[r²SCAN] WTa2Hf13C9N7 (space group P4/mmm, No. 123), V_N^{0} defect, N-rich conditions: ΔE_f = 0.95 eV
[r²SCAN] ordered ZrCoGa1.5Al3.5 (010) surface (space group Pmm2, No. 25), treated as non-magnetic: surface formation energy = 1.65 J/m²
[r2SCAN+U+rVV10] nickel fluorosilicate (space group R-3, No. 148) (remark: the magnetic order is undecided): magnetization M = 0.25 μB/atom
[r²SCAN] Pd2Li3H3 (space group Pmmm, No. 47): E_f = -0.38 eV/atom
[r2SCAN+rVV10] Al5Lu2GdO12 (space group I-42d, No. 122): crystal density = 6.51 g/cm3, energy relative to competing phases = 4 meV per atom, cohesive energy of the solid = 6.92 eV/atom
[r²SCAN] Zr7Lu8N6 (space group R-3m, No. 166): volume per atom = 18.3 A^3/atom
[PBEsol] LiGeB6 (120) surface (space group Cmce, No. 64): surface formation energy = 2.49 J/m²
[r²SCAN] gamma-aluminium oxyhydroxide (space group Cmc2_1, No. 36): crystal density = 3.11 g/cm3, energy relative to competing phases = 6 meV per atom, cohesive energy of the solid = 5.39 eV/atom; vs experiment: AlO(OH) (phase not stated): density 3.01 g/cm³
[r2SCAN+rVV10] ordered Ba0.5Sr0.5I2 (space group P2_12_12_1, No. 19): magnetization M = 0.00 μB/atom
[r2SCAN+U+rVV10] Li4Cr5F30 (space group P-1): elastic shear modulus = 20 GPa, Young's modulus of elasticity = 48 GPa
[r2SCAN+rVV10] Cu6Sn5 (space group C2/c): magnetization M = 0.00 μB/atom
[r²SCAN] ScNb2Tc2 (space group I4/mmm): crystal density = 8.39 g/cm3, energy relative to competing phases = 10 meV per atom, cohesive energy of the solid = 6.23 eV/atom, density of states at the Fermi level = 0.62 per eV per atom
[r2SCAN+rVV10] InGeAsO6 (space group P312, No. 149): conduction-band density of states effective mass = 0.25 mₑ, hole density-of-states effective mass = 15.21 mₑ, minimum interband spacing to the next-higher band over near-edge electron states = 3.96 eV, minimum directional electron effective mass = 0.25 mₑ, heaviest principal electron mass = 0.27 mₑ, energy of the lowest opposite-spin conduction state above the conduction band minimum = 0.00 eV
[r²SCAN] CuBe2GaTe4 (space group I-4): volume per atom = 24.9 A^3/atom
[a learned potential, on slabs that it relaxed and DFT didn't] Ba4InC6H4 (space group P-3m1, No. 164): Wulff-averaged surface energy from slabs optimized by a machine learning interatomic potential without DFT relaxation = 0.69 J/m², fractional contribution of the dominant facet family to the Wulff surface area, using MLFF-relaxed rather than DFT-relaxed slabs = 46 %, Wulff shape flatness (MLIP-relaxed slabs, no DFT relaxation) = 2.11, Wulff shape elongation (MLIP-relaxed slabs, no DFT relaxation) = 1, Wulff shape sphericity (MLIP-relaxed slabs, no DFT relaxation) = 0.85
[r²SCAN] Pd2Ru5 (space group R-3m, No. 166): magnetization M = 0.00 μB/atom
[HSE06 with spin-orbit coupling] Ba2AsF (space group P2_1/c, No. 14): E_g (HSE06+SOC) = 1.94 eV, HSE06 spin-splitting energy ΔE at the VBM = 0.000 meV, HSE06 linear spin-splitting constant α_VBM = 0.00 eV Å, HSE06 Rashba fraction of the VBM spin texture = 0.00 %, HSE06 spin splitting at the conduction band minimum = 0.000 meV, HSE06 k-linear spin-splitting coefficient at the CBM = 0.00 eV Å
[r²SCAN] La2BaO4 (space group P2_1/m, No. 11): crystal density = 5.51 g/cm3, energy relative to competing phases = 101 meV per atom, cohesive energy of the solid = 6.37 eV/atom
[r²SCAN] PtPd2Ge (space group Pnma, No. 62): magnetization M = 0.00 μB/atom
[r2SCAN+rVV10] Hg10GeTcTe4S8 (space group P1, No. 1): largest atomic magnetic moment = 2.97 Bohr magnetons, μ_0M = 0.00 T, FM stabilisation energy against the most favourable competing order = -33 meV per magnetic atom
[r2SCAN+U] ZnNi12O16H10F4 (space group C2/m, No. 12): mean surface energy of the equilibrium morphology = 0.50 J/m², area fraction of the dominant facet family in the Wulff shape = 29 %, equilibrium morphology flatness = 1.14, elongation of the crystal's equilibrium form = 2.86, equilibrium crystal shape (ECS) sphericity Ψ = 0.78, formation energy ΔE_f for a 5 nm crystallite = -1.323 eV/atom
[HSEsol] Mg2CdZn2Se5 (space group Imm2): volume per atom = 24.8 A^3/atom
[r²SCAN] La2Mg3Si3O12 (space group I41/acd): crystal density = 4.52 g/cm3, energy relative to competing phases = 68 meV per atom, cohesive energy of the solid = 6.29 eV/atom
[r2SCAN+D4] Bi2Pt2AuTe4 (space group P-3m1): bulk modulus B = 60 GPa
[HSE06] In7Cd15HgCu8BS32 (space group P1, No. 1): E_f = -0.65 eV/atom
[r²SCAN] Bi2(SO4)3 (space group C2/c): magnetization M = 0.00 μB/atom
[r²SCAN] Al18Mo2Mg3 (space group Fd-3m, No. 227): Fermi velocity (RMS average) = 2.79 10⁵ m/s, plasma frequency for light polarized along a = 1.85 eV, Drude plasma frequency for E ∥ b = 1.85 eV, ħω_p,c = 1.85 eV
[r²SCAN] Ir5Si11 (space group Im-3m): calculated energy band gap = 0.00 eV
[r²SCAN] NiCa (space group R-3m, No. 166) (remark: the magnetic order is undecided): largest atomic magnetic moment = 0.17 Bohr magnetons, μ_0M = 0.03 T, absolute DOS spin polarization at E_F = 30 %, FM stabilisation energy against the most favourable competing order = 0.0 meV per magnetic atom
[r²SCAN] Zn2CuNi (110) surface (space group Fm-3m, No. 225), treated as non-magnetic: workfunction = 4.79 eV
[r2SCAN+U+rVV10] gamma-copper(II) pyrovanadate (001) surface: surface formation energy = 0.33 J/m²
[r²SCAN] scandium tellurate (space group P321, No. 150), V_O^{0} defect, O-rich conditions: ΔE_f = 3.49 eV